## AuCu3-type YPt3
r2SCAN results
magnetic moment: 0.00 μB per atom

## CaThSi2 (Pmmn)
r2SCAN+rVV10 results
volume: 23.7 Å³ per atom

## CdI2-type MgI2
DD-RSH-CAM with spin-orbit coupling results
calculated band gap: 5.08 eV

## Ni3GaAlSi (Cmcm)
a learned potential, on a structure that the potential relaxed and DFT didn't results
volume by a learned potential, on a structure that it relaxed and DFT didn't: 11.54 Å³ per atom
formation energy by a learned potential, on a structure that it relaxed and DFT didn't: -0.494 eV per atom
energy above rivals by a learned potential, on a structure that it relaxed and DFT didn't: 65 meV per atom

## NaLaPd2 (Fm-3m)
r2SCAN results
density: 7.08 g/cm³
energy above competing phases: 186 meV/atom
cohesive energy: 3.76 eV/atom
states at Fermi level: 0.35 per eV per atom

## SiO2: α-quartz with 2 C, 1 N and 1 H added, and 2 Si removed, structure e9a594
Our DFT code (PBEsol) results
energy from the start: -0.17 eV

## LaMgNi4 (F-43m)
r2SCAN results
formation energy: -0.24 eV per atom

## NdAg2Si2 (I4/mmm), (112) surface
r2SCAN results
work function: 4.22 eV

## Zr2AlSi (Amm2)
r2SCAN results
calculated band gap: 0.00 eV

## TiPtH (P4/nmm)
r2SCAN results
volume: 11.3 Å³ per atom

## Be-doped GaAs (10^20.46 cm⁻³) grown at 900 °C with an anion share of 0.53
VASP (PBEsol) results
remark: in holes, at the solubility limit
log10 of the doping limit per cm³: 20.79

## Ge(110) covered with 1 atomic planes of ZnS and topped with Rh
PBEsol line-up and work functions (HSE06 valence edge cancels) results
pinning slope S: 0.17